First-principles data

## SiO2 (amorphous, 4.1 surface OH per nm²), N atom (in a molecule with no bond to the surface; bonded to H and 2 C) of intact adsorbed pyrrole, surface coverage 0.69 nm⁻²
PBEsol ΔSCF on r2SCAN+rVV10 geometries results
remark: not checked against measurements; one small patch, and a learned potential made the glass; the surface is metastable, as it has a lower form
core-level N 1s binding-energy shift (relative to N bonded to H and 2 C in gaseous pyrrole): -0.15 eV